NiSi(010) (MnP structure type) with a single Ta atom adsorbed per surface supercell, A = 114 Å² per surface cell by r²SCAN + Boltzmann transport (remark: this method missed its lab check on pure metals) → diffuseness 1 - p of electron scattering (share of drift momentum lost, 0 if specular) 0.914, added resistivity times thickness per surface of a thick film (averaged over current directions) 19.82 μΩ cm nm, added resistivity times thickness per surface of a thick film (current along [100]) 15.10 μΩ cm nm, added resistivity times thickness per surface of a thick film (current along [001]) 24.53 μΩ cm nm, diffuse-scattering cross-section per defect 59.3 Å², rise in resistivity times thickness over the clean surface's, scaled to one defect per nm² 12.85 μΩ cm nm
bcc W(100) after random deposition of 8.1 C atoms/nm² and subsequent annealing, arithmetic mean, n = 2 samples, simulation cell 161 Å² in area by PBEsol + Boltzmann transport (remark: the same calculation in r2SCAN missed its lab check; the bare face reconstructs in this cell) → diffuseness 1 - p of electron scattering (share of drift momentum lost, 0 if specular) 0.786, added resistivity times thickness per surface of a thick film 13.61 μΩ cm nm